{"compound": "a-HfO2 slab with 6.7 surface OH per nm²", "system": "reaction O-H* + Hf(OiPr)4 → O-Hf(OiPr)3* + iPrOH (Hf(OiPr)4 = tetraisopropoxohafnium) at a full inhibitor layer of (dimethylamino)trimethylsilane (bound by SiMe3(NMe2) + H* → SiC3H9* + C2H7N; 2.5 per nm²), 1.19 nm² cell, gas at 10 Pa", "method": "transition-state theory on rev-vdW-DF2//r2SCAN+rVV10", "remark": "not checked against measurements; a surface atom is drawn up, over an unknown barrier; one patch of a glass that a learned potential made; with estimated vibrations", "Ea,des of the gaseous product at 250 °C (Arrhenius) [eV]": 0.46, "250 °C desorption rate constant of the gaseous product, as log10(k/s⁻¹)": 13.0}